1. O vacancy with added H and F near the interface of SiO2 on the polar faces of 4H-SiC, 0.9 Å into the amorphous SiO2 from interface 1, the Si face, (0001), of 4H-SiC against SiO2: HSE06 (remark: one site in one model; a metastable level; this method missed its lab check) E$_t$ − E$_v$ (+2/+1), 4H-SiC 2.30 eV